Formula & Symmetry & System & Functional & Remark & Result \\
\hline
(100)-oriented WCo$_2$Ni surface & I4/mmm, no. 139 & 5.4 Å film & hybrid DFT (HSE06) & doubtful: it includes the strain energy of another functional's geometry & surface energy 3.55 J/m2 \\
(11-20)-oriented BaRhTeO$_6$ surface & P312, no. 149 & 10.5 Å film & WC & - & theoretical smallest direct gap 0.696 eV \\